{"compound": "beta-Li3PO4", "space_group": "Pmn21", "system": "interstitial O, in the growth that favours it most", "method": "r2SCAN with HSE06 band edges", "defect formation energy ΔHD,q (q = +2, EF = EV) [eV]": 2.54, "defect formation energy ΔHD,q (q = +1, EF = EV) [eV]": 2.24, "defect formation energy ΔHD,q (q = 0, EF = EV) [eV]": 3.59, "defect formation energy ΔHD,q (q = -1, EF = EV) [eV]": 7.67, "defect formation energy ΔHD,q (q = -2, EF = EV) [eV]": 12.22}